Hg2Cd2O3S (space group P4/mmm)
functional: DFT-PBEsol
mass per unit volume: 9.481 g/cm^3
mean nearest-neighbour distance: 2.309 Å
a-axis lattice constant: 3.556 Å
lattice parameter c: 9.779 Å
Hg-site bond length averaged over the 6 nearest neighbours: 2.491 Å

S1 Se1 Zr1 (space group No. 164)
functional: PBE+D3(BJ)
mass per unit volume: 4.859 g/cm^3
mean nearest-neighbour distance: 2.621 Å
a-axis lattice constant: 3.683 Å
lattice parameter c: 11.77 Å
Zr-site bond length averaged over the 6 nearest neighbours: 2.621 Å

rock-salt NbC (space group Fm-3m), -0.8% biaxial strain in the (001) plane
functional: DFT-PBEsol
mass per unit volume: 8.052 g/cm^3
mean nearest-neighbour distance: 2.204 Å
shortest C–neighbor distance in the first coordination shell: 2.204 Å
longest C bond length in the first coordination shell: 2.228 Å
strain component in the direction normal to (001): 0.280 %
experiment: unstrained NbC (B1 (rock salt), Fm-3m): density 7.78 g/cm³

L12 Fe3Al (space group Pm-3m), spins alternating (111) planes
functional: DFT-PBEsol
mass per unit volume: 7.093 g/cm^3
mean nearest-neighbour distance: 2.484 Å
experiment: Fe3Al (DO3, Fm-3m): density 6720 kg/m³, or 6.72 g/cm³ (nominal Fe3Al, alloy listed with about 2.5 wt% Cr and 1 wt% Nb)

gallium arsenide (GaAs) (space group No. 194)
functional: DFT-PBEsol
mass per unit volume: 6.325 g/cm^3
mean nearest-neighbour distance: 2.669 Å
a-axis lattice constant: 3.715 Å
lattice parameter c: 6.355 Å
min. NN distance for Ga: 2.669 Å
experiment: GaAs (zincblende, F-43m): density 5.32 g/cm³ (300 K)

Ge3 Hf1 Si2 (space group No. 156)
functional: DFT-PBE
mass per unit volume: 5.195 g/cm^3
mean nearest-neighbour distance: 2.462 Å
a-axis lattice constant: 4.010 Å
lattice parameter c: 10.39 Å
Hf-site bond length averaged over the 4 nearest neighbours: 2.642 Å

niobium titanium nitride (Nb₂TiN₃) (space group No. 10)
functional: DFT-PBE
mass per unit volume: 7.329 g/cm^3
mean nearest-neighbour distance: 2.168 Å
a-axis lattice constant: 5.354 Å
lattice constant b: 3.085 Å
lattice parameter c: 7.564 Å
β (conventional cell): 90.18 degrees

Pd (space group Fm-3m), -3% biaxial strain in the (001) plane
functional: DFT-r2SCAN
mass per unit volume: 12.00 g/cm^3
mean nearest-neighbour distance: 2.681 Å
shortest Pd–neighbor distance in the first coordination shell: 2.681 Å
longest Pd bond length in the first coordination shell: 2.792 Å
strain component in the direction normal to (001): 4.858 %
experiment: unstrained Pd (cubic, Fm-3m): density 12 g/cm³ (293 K)